Calculated properties

Compound	Case	Method	Remark	Result
TaBr₅* + AlCl₂* -> TaBr₄* + AlBrCl₂* on Al-terminated Al₃Ta (110)	-	harmonic transition-state theory on optB88-vdW//rev-vdW-DF2	the same calculation in rev-vdW-DF2 missed its lab check on barriers; further bonds break past the saddle	log10 of the forward rate constant in s⁻¹ (200 °C, per site at unit coverages) 12.6; log10 of the forward rate constant in s⁻¹ (300 °C, per site at unit coverages) 12.6; log10 of the forward rate constant in s⁻¹ (400 °C, per site at unit coverages) 12.5; log10 of the backward rate constant in s⁻¹ (300 °C, per site at unit coverages) -0.8
Si(100)-(2×1) with every dimer capped by one NH<sub>2</sub> and one H, the NH<sub>2</sub> groups aligned on one side of the row	F atom (bonded to Si of the surface; one of 2 alike) of reacted F2 (split into 2 × F (on Si)), adsorbed at a surface density of 0.85 × 10¹⁴ per cm²	r2SCAN+rVV10	other products may be lower	bond length F-Si (to the surface) 1.61 Å; height above the adsorbate-free surface's top heavy atom -0.1 Å